First-principles data

* Sc3IrPd2 (P4/mmm), 193Ir Mössbauer parameters: r2SCAN quadrupolar splitting for Ir 0.17 mm/s, iridium electric field gradient (Vzz) 1.10 ×10²¹ V/m², EFG asymmetry (Ir) 0.00
* Cs4CuAuAs2 (C2/m), 197Au Mössbauer parameters: r2SCAN+rVV10 quadrupolar splitting for Au -5.79 mm/s, gold electric field gradient (Vzz) -54.6 ×10²¹ V/m², EFG asymmetry (Au) 0.07
* Fr2AuBr7 (I4/mmm), 197Au Mössbauer parameters: r2SCAN+rVV10 quadrupolar splitting for Au 0.52 mm/s, gold electric field gradient (Vzz) 4.87 ×10²¹ V/m², EFG asymmetry (Au) 0.00
* Mg8Ir2In (Cm), 193Ir Mössbauer parameters: r2SCAN quadrupolar splitting for Ir 0.82 mm/s, iridium electric field gradient (Vzz) 4.99 ×10²¹ V/m², EFG asymmetry (Ir) 0.61
* GdOsIrSi2 (I-4m2), 193Ir Mössbauer spectrum: r2SCAN quadrupolar splitting for Ir 1.76 mm/s, iridium electric field gradient (Vzz) 11.4 ×10²¹ V/m², EFG asymmetry (Ir) 0.00
* Ti4IrAl (C2/m), 193Ir Mössbauer parameters: r2SCAN quadrupolar splitting for Ir 2.22 mm/s, iridium electric field gradient (Vzz) 12.8 ×10²¹ V/m², EFG asymmetry (Ir) 0.90
* Co2Ir (Cmcm), 193Ir Mössbauer parameters: r2SCAN quadrupolar splitting for Ir -0.92 mm/s, iridium electric field gradient (Vzz) -5.34 ×10²¹ V/m², EFG asymmetry (Ir) 0.87
* Y2TaIr3 (P63/mmc), 193Ir Mössbauer spectrum: r2SCAN quadrupolar splitting for Ir 2.64 mm/s, iridium electric field gradient (Vzz) 16.0 ×10²¹ V/m², EFG asymmetry (Ir) 0.67
* Ca2IrSi (Amm2), 193Ir Mössbauer parameters: r2SCAN quadrupolar splitting for Ir -2.82 mm/s, iridium electric field gradient (Vzz) -18.2 ×10²¹ V/m², EFG asymmetry (Ir) 0.07
* AgAuTeSe3 (P2_1/m), 197Au Mössbauer parameters: r2SCAN+rVV10 quadrupolar splitting for Au 2.29 mm/s, gold electric field gradient (Vzz) 21.6 ×10²¹ V/m², EFG asymmetry (Au) 0.04
* Mn2FeIr (I-4m2), 193Ir Mössbauer parameters: r2SCAN quadrupolar splitting for Ir 0.85 mm/s, iridium electric field gradient (Vzz) 5.53 ×10²¹ V/m², EFG asymmetry (Ir) 0.00
* BaIrZn2Al (P4/mmm), 193Ir Mössbauer parameters: r2SCAN quadrupolar splitting for Ir 0.84 mm/s, iridium electric field gradient (Vzz) 5.45 ×10²¹ V/m², EFG asymmetry (Ir) 0.00
* Ba5Pt2Au (Cmcm), 197Au Mössbauer parameters: r2SCAN quadrupolar splitting for Au -0.11 mm/s, gold electric field gradient (Vzz) -0.94 ×10²¹ V/m², EFG asymmetry (Au) 0.97
* Ba2MgAu2 (Ibam), 197Au Mössbauer spectrum: r2SCAN quadrupolar splitting for Au 2.22 mm/s, gold electric field gradient (Vzz) 20.2 ×10²¹ V/m², EFG asymmetry (Au) 0.47
* BaAuZn2 (R3m), 197Au Mössbauer parameters: r2SCAN quadrupolar splitting for Au 3.46 mm/s, gold electric field gradient (Vzz) 32.6 ×10²¹ V/m², EFG asymmetry (Au) 0.00
* BaSrCa2Au (P4/mmm), 197Au Mössbauer parameters: r2SCAN quadrupolar splitting for Au 0.50 mm/s, gold electric field gradient (Vzz) 4.74 ×10²¹ V/m², EFG asymmetry (Au) 0.00